First-principles data

hexagonal Mg4RhPdSi2 (P-6m2, no. 187) | r²SCAN | absorption cross section per unit volume of a small sphere in water from 400 to 700 nm: 17 μm²/μm³ | absorption cross section per unit volume of a small sphere in water from 700 to 1350 nm: 5.8 μm²/μm³
Bi2OSF2 (Pmc21) | r²SCAN+rVV10 | magnitude of e²qQ/h at the S site: 4.35 MHz | highest NQR transition frequency for S: 2.32 MHz
orthorhombic NaV2O5 (Pmn21, no. 31) | r²SCAN+U | conduction-band density-of-states effective mass: 20 m0 | conduction-band effective DOS at room temperature: 2.3e+21 cm^-3 | energy separation to the next conduction band of the same spin: 0.00 eV | valence-band hole effective mass: 7.5 m0 | valence-band density-of-states effective mass: 11 m0 | effective DOS N_v (T = 300 K): 9e+20 cm^-3
monoclinic Ag4CuF7 (C2/m, no. 12) | r²SCAN | saturation magnetisation μ_0M_s: 0.15 T | degree of spin polarisation at the Fermi energy: -80 %